compound, symmetry, case, theory, vacuum work function [eV], expt.
211 MAX phase Hf2AlC, -, (10-10) facet, GGA-PBEsol, 3.9, -
rhombohedral LiMg8Au6 intermetallic, R-3, (10-11) facet, r²SCAN, 3.5, -
PrCu4Al, Cmmm, (131) surface, r²SCAN, 3.7, -
orthorhombic SrPdIn intermetallic, Pnma, (1 0 0) facet, r²SCAN, 2.4, -
tetragonal Ta4BeAl intermetallic, P4/mcc, (1 0 2) facet, r²SCAN, 4.3, -
Ta2Ni3Si Laves phase, -, (21-30) facet, r²SCAN, 4.4, -
hexagonal BaRh3Ga2 intermetallic, P6/mmm, (30-31) facet, r²SCAN, 3.5, -
monoclinic Ag3Cd2 intermetallic, C2/m, (1 1 2) facet, r²SCAN, 4.4, -
Sc4AsSe3, R-3m, (01-18) surface, r²SCAN, 3.2, -
B2 ScAl, -, (2 1 1) facet, r²SCAN+rVV10, 3.5, -
rhombohedral MgTi4Co5 intermetallic, R-3m, (0001) facet, r²SCAN, 3.8, -
tetragonal TiPd2Al3 intermetallic, P4/mmm, (1 0 2) facet, r²SCAN, 4.3, -
hexagonal Nb2RuAl3 intermetallic, P63/mmc, (10-10) facet, r²SCAN, 4.1, -
B20 PtAl, P213, (2 0 1) facet, r²SCAN, 4.9, -
Mo3Al2Si4, C2, (20-1) surface, r²SCAN, 4.5, -
μ-Nb6Fe7, -, (10-14) facet, r²SCAN, 3.9, -
Ag6In, R-3, (3-2-12) surface, r²SCAN, 4.3, -
β-Nb2N, -, (20-21) facet, r²SCAN, 3.4, -
cubic YZr3Ir2 intermetallic, Fd-3m, (1 1 0) facet, r²SCAN, 3.6, -
cubic Pd, Fm-3m, (3 3 1) facet, r²SCAN, 4.9, "Pd (Fm-3m): work function 4.99 eV (Richardson value, thermionic emission)"
monoclinic iron aluminum silicide Fe8Al2Si, C2/m, (5 1 -1) facet, r²SCAN, 4.7, -
Y4Ga2O, I4/mmm, (103) surface, r²SCAN, 2.6, -
hexagonal Ti5BSb3, P63/mcm, (0001) facet, r²SCAN, 3.4, -
tetragonal niobium gallium antimonide Nb5GaSb2, I4/mcm, (1 1 1) facet, r²SCAN, 4.1, -
hexagonal nickel hafnium antimonide Ni2HfSb, P63/mmc, "(10-11) facet, NSP calculation", r²SCAN, 4.0, -
hexagonal Zr5Sb3O, P63/mcm, (0001) facet, GGA-PBEsol, 3.3, -
FeSi-type MnSi, -, (1 0 0) facet, r²SCAN+rVV10, 4.5, -
Tc5Si, C2/m, (11-2) surface, r²SCAN, 4.8, -
orthorhombic palladium telluride Pd3Te2, Cmcm, (1 1 0) facet, r²SCAN, 4.8, -
trigonal La3As2Te, P-3m1, (10-13) facet, r²SCAN, 3.1, -
trigonal Ga2As2Te5, P-3m1, (0001) facet, r²SCAN+rVV10, 4.5, -
orthorhombic Mn3Zn11 intermetallic, Immm, (0 2 1) facet, r²SCAN, 4.3, -